First-principles data

Q: What does Boltzmann equation in r2SCAN+rVV10 give for tetragonal HgCd2ZnSe4 (P-42m) (temperature: 150)?
A: The average κL at 150 K (BTE, r2SCAN) is 3.06 W m⁻¹ K⁻¹, the minimum over directions of the lattice thermal conductivity κl at 150 K from r2SCAN Boltzmann transport is 2.99 W m⁻¹ K⁻¹, the max/min LTC anisotropy at 150 K (DFT-r2SCAN + BTE) is 1.07, the mean relative phonon linewidth at 150 K (BTE, r2SCAN) is 1.62 % and the r2SCAN BTE coherent share of κ_lat at 150 K is 2.38 %.

Task: estimate the Boltzmann equation in r2SCAN+rVV10 result for LiAg3Si2O6 (Pca21) (temperature: 150).
Answer: average κL at 150 K (BTE, r2SCAN) 1.55 W m⁻¹ K⁻¹, minimum over directions of the lattice thermal conductivity κl at 150 K from r2SCAN Boltzmann transport 1.37 W m⁻¹ K⁻¹, max/min LTC anisotropy at 150 K (DFT-r2SCAN + BTE) 1.28, mean relative phonon linewidth at 150 K (BTE, r2SCAN) 2.36 % and r2SCAN BTE coherent share of κ_lat at 150 K 21.63 %